Computed values

| Compound | Space group | System | Method | Remark | Result |
|---|---|---|---|---|---|
| PdRbCsH4 | I-4m2, tetragonal | - | r2SCAN | doubtful | harmonic average of the effective mass of holes over crystal directions 6.907 m_0 |
| Y4BiAs2Se | P2/m | neutral Y-on-Bi antisite, 32-atom cell, from the pure elements | PET-OMat-S (machine-learned potential) | - | E_f 4.90 eV |